Calculated properties

| Formula | Case | Functional | Remark | TS2 free energy referenced to the free reactants (H-transfer step, T = 25 °C) [kJ mol⁻¹] |
|---|---|---|---|---|
| reaction of H2O2 with InF2(H2O)–OIn(OH)2(H2O) (model compound for In2O3) in water that cleaves the In–O linkage but not the reagent's O–O bond | extra explicit waters: 3, etchant: 1 M, path: new group binds to the metal first | PBE0-D3(BJ)/SMD//B3LYP-D4 | this method missed its lab check; in ωB97M-V/SMD it lies below a neighboring minimum, so is no barrier from that side; includes the metal's uptake of water; the metal may hold too few waters; forms with a further bridge, which can be much lower, were left out | -50.5 |